DFT results

| Formula | Symmetry | Case | Functional | Remark | Result |
|---|---|---|---|---|---|
| Ge₂MoSi₄W₂ | I4mm, no. 107 | neutral vacant Mo site, supercell size: 36 atoms | BEEF-vdW | - | average DOS within approximately ±0.4 eV of the Fermi level 0.207 states/eV per atom |
| La₃Pt₈Ni intermetallic | R3̄m, no. 166 | Y-on-La substitution (20-fold site), 1 in every 12 substituted | r²SCAN+SOC | - | average DOS within approximately ±0.4 eV of the Fermi level 0.647 states/eV per atom |
| Mg₂Rh₃In intermetallic | P4/mmm, no. 123 | - | r²SCAN+SOC | - | average DOS within approximately ±0.4 eV of the Fermi level 0.438 states/eV per atom |
| Zn₂Ga₃AlIn₂ intermetallic | C2/m, no. 12 | - | vdW-DF2 | - | average DOS within approximately ±0.4 eV of the Fermi level 0.367 states/eV per atom |
| CaMg₄Rh intermetallic | Pmma, no. 51 | neutral vacant Ca site, supercell size: 48 atoms | DFT (PBEsol) | - | average DOS within approximately ±0.4 eV of the Fermi level 0.534 states/eV per atom |
| Zr₂TaMoC₄ (zirconium tantalum molybdenum carbide) | P1, no. 1 | Sc-on-Ta substitution, 1 in every 4 substituted | HSE06 hybrid DFT | - | average DOS within approximately ±0.4 eV of the Fermi level 0.278 states/eV per atom |
| PuOsB₂ (plutonium osmium boride) | Pnma, no. 62 | Ta-on-Pu substitution, 1 in every 8 substituted | HSE06 hybrid DFT | - | average DOS within approximately ±0.4 eV of the Fermi level 0.233 states/eV per atom; DOS spin polarization near EF 10.63 %; cell spin magnetic moment 30.67 μB; largest local spin magnetic moment μ_spin 4.342 μB |
| Cu₂ZnSnO₄ (copper zinc tin oxide) | Pmm2, no. 25 | - | r²SCAN+D3(BJ) | - | average DOS within approximately ±0.4 eV of the Fermi level 0.146 states/eV per atom; DOS spin polarization near EF -0.55 %; largest local spin magnetic moment μ_spin 0.628 μB |
| Ag₄Zn₅ intermetallic | I4/mmm, no. 139 | Ni-on-Zn substitution (next to 4 Ag and 8 Zn), 1 in every 15 substituted | r2SCAN meta-GGA | - | average DOS within approximately ±0.4 eV of the Fermi level 0.276 states/eV per atom |
| Fe5Al | P4/mmm | - | TASK | - | average DOS within approximately ±0.4 eV of the Fermi level 0.651 states/eV per atom; DOS spin polarization near EF -58.48 %; largest local spin magnetic moment μ_spin 2.739 μB |
| PtCu₃Zn₄ intermetallic | Pmma, no. 51 | neutral C in an interstitial position, supercell size: 32 atoms | HISS | - | average DOS within approximately ±0.4 eV of the Fermi level 0.211 states/eV per atom |
| Bi₃O₇Si | P6₃, no. 173 | - | r²SCAN+rVV10 | - | average DOS within approximately ±0.4 eV of the Fermi level 0.378 states/eV per atom |
| Mn₃Co₄Si (manganese cobalt silicide) | I4/mmm, no. 139 | As-on-Si substitution, 1 in every 4 substituted | DFT-LDA | - | average DOS within approximately ±0.4 eV of the Fermi level 0.717 states/eV per atom; DOS spin polarization near EF 56.64 %; cell spin magnetic moment 52.77 μB; largest local spin magnetic moment μ_spin 2.869 μB |
| HfZr₇N₈ (hafnium zirconium nitride) | P6̄m2, no. 187 | C-on-N substitution (site 2 of 4), 12.5% C substitution | AM05 | - | average DOS within approximately ±0.4 eV of the Fermi level 0.265 states/eV per atom |
| CN₂Nb₂Zr | P3̄m1, no. 164 | Ta-on-Zr substitution, 1 in every 4 substituted | HSE06 hybrid DFT | - | average DOS within approximately ±0.4 eV of the Fermi level 0.318 states/eV per atom |
| PtPd₃As (platinum palladium arsenide) | C2/m, no. 12 | - | DFT (PBEsol) | - | average DOS within approximately ±0.4 eV of the Fermi level 0.510 states/eV per atom |
| AsGa₂N | Cm, no. 8 | neutral vacant Ga site (next to 2 N), supercell size: 32 atoms | r²SCAN+D3(BJ) | - | average DOS within approximately ±0.4 eV of the Fermi level 0.134 states/eV per atom |
| cubic BaMoO₃ | - | K-on-Ba substitution, 12.5% K substitution | HSE06 hybrid DFT | doubtful | average DOS within approximately ±0.4 eV of the Fermi level 0.283 states/eV per atom |
| Pt₇Sb (platinum antimonide) | Fm3̄m, no. 225 | - | DFT (PBEsol) | - | average DOS within approximately ±0.4 eV of the Fermi level 0.988 states/eV per atom |
| HfZrC (hafnium zirconium carbide) | P3m1, no. 156 | - | vdW-DF2 | - | average DOS within approximately ±0.4 eV of the Fermi level 0.802 states/eV per atom |
| FeAl₆ intermetallic | Cmcm, no. 63 | Ta-on-Al substitution (site 2 of 3), 1 in every 24 substituted | r²SCAN+rVV10 | - | average DOS within approximately ±0.4 eV of the Fermi level 0.333 states/eV per atom |
| ZrTaSn₂S₈ (zirconium tantalum tin sulfide) | P2/m, no. 10 | Sb-on-Sn substitution (site 2 of 2), 1 in every 4 substituted | r²SCAN+D3(BJ) | - | average DOS within approximately ±0.4 eV of the Fermi level 0.312 states/eV per atom |
| MgNbRuNi intermetallic | F4̄3m, no. 216 | - | LDA (VWN) | - | average DOS within approximately ±0.4 eV of the Fermi level 0.768 states/eV per atom |
| Ti3Cu4 | I4/mmm | Mg substituting for Ti (10-fold site), 1 in 15 | r2SCAN meta-GGA | - | average DOS within approximately ±0.4 eV of the Fermi level 0.498 states/eV per atom; DOS spin polarization near EF 2.60 %; cell spin magnetic moment 0.994 μB; largest local spin magnetic moment μ_spin 0.216 μB |
| ScRhAs (scandium rhodium arsenide) | P31m, no. 157 | - | DFT-LDA | - | average DOS within approximately ±0.4 eV of the Fermi level 0.647 states/eV per atom |
| Y₃ZnAl₂ intermetallic | P4/mmm, no. 123 | Ga-on-Al substitution, 1 in every 8 substituted | BEEF-vdW | - | average DOS within approximately ±0.4 eV of the Fermi level 0.602 states/eV per atom |
| Sc₃Cu₂Zn intermetallic | P4/mmm, no. 123 | Hg-on-Zn substitution, 1 in every 4 substituted | DFT (PBEsol) | - | average DOS within approximately ±0.4 eV of the Fermi level 0.845 states/eV per atom |
| LaRu₂Ga₂B (lanthanum ruthenium gallium boride) | P4/mmm, no. 123 | - | MS-B86bl | - | average DOS within approximately ±0.4 eV of the Fermi level 0.330 states/eV per atom |
| PdS₄SeTa₂Te | Cm, no. 8 | - | DFT-LDA | - | average DOS within approximately ±0.4 eV of the Fermi level 0.168 states/eV per atom |
| Y2IrNiAl | Imm2 | neutral Ni vacancy, 30-atom cell | r2SCAN meta-GGA | - | average DOS within approximately ±0.4 eV of the Fermi level 0.700 states/eV per atom |
| Y₃NiCu₂Al₃ intermetallic | P31m, no. 157 | neutral Cu interstitial, supercell size: 27 atoms | r2SCAN meta-GGA | - | average DOS within approximately ±0.4 eV of the Fermi level 0.584 states/eV per atom |
| AsLa₂Te | R3m, no. 160 | - | HSE06 hybrid DFT | - | average DOS within approximately ±0.4 eV of the Fermi level 0.452 states/eV per atom |